DFT results

ordered Zr0.5Ti0.5MoSi2 (Pmm2) by r2SCAN -> lattice constant a 3.533 Å, lattice constant b 7.273 Å, lattice constant c 4.885 Å, density 5.865 g/cm³, mean distance to the nearest neighbour 2.542 Å
CTiO4 (Cmmm) by MACE-MPA-0 (machine-learned potential) (remark: without LO-TO splitting) -> highest zone-center phonon 823 cm-1
GdCuInO4 (I4mm) by TPSS -> largest spin moment on one atom 6.690 μB
Al3B2P2As3 (R3m), (11-20) in-plane biaxial strain of -1% by PBE -> hole mass (harmonic mean over directions) 0.295 m_e, energy relative to the unstrained cell 2.451 meV/atom, mean in-plane stress, positive in tension -2.104 GPa